| crystal | symmetry | system | theory | result |
|---|---|---|---|---|
| CoIrGe2 (110) surface | #225 | 8.5 Å thick layer | r2SCAN | work function 4.8 eV |
| BiYBa | #139 | - | HSE06 | D(E) averaged from about 0.2 eV below to about 0.2 eV above E_F 1.006 states/eV per atom |